CaF2 (111) surface, ligand transfer F* + HBr → Br* + HF, which hands Br to a top Ca atom (originally bonded to 7 F), 1.52 nm² cell | r²SCAN+rVV10 (remark: the saddle covers only a later part of the step) | Br-Ca distance at the transition state (a bond that the reaction forms) 2.94 Å | H-F distance at the transition state (a bond that the reaction forms) 1.03 Å | H-Br distance at the transition state (a bond that the reaction breaks) 1.82 Å | F-Ca distance at the transition state (a bond that the reaction breaks, shortest of 3) 2.35 Å | F-Ca distance at the transition state (a bond that the reaction breaks, longest of 3) 3.95 Å | lower bound on the transition state's imaginary frequency 52 cm-1